Calculated properties

| formula | symmetry | theory | result |
|---|---|---|---|
| Ru6Ta7B8(11-20) surface | P6/m | DFT-r2SCAN | surface energy 3.20 J/m2 |
| Sn8TiHf7O32 | Fmmm | r2SCANh | formation energy -2.79 eV/atom |
| Zn16Tl15Li16KS32 | P1 | DFT-r2SCAN | magnetic moment 0.00 μB/atom |
| MgHg3Se4 | P-43m | HSE06 with spin-orbit coupling | calculated band gap 0.64 eV |
| Pb15AgTe24 | P1 | r2SCAN+rVV10 | formation energy -0.29 eV/atom |
| HgAg2GeSeS3 | Pmn2_1 | r2SCAN+rVV10 | density 5.90 g/cm³; energy above competing phases 19 meV/atom; cohesive energy 3.15 eV/atom |
| Aurivillius-phase W2Bi2O9 | Pbcn | r2SCAN+rVV10 | shear modulus 55 GPa; Young's modulus 134 GPa |
| Rh2Ho5O12(11-2) surface | C2/m | DFT-r2SCAN | work function 5.27 eV |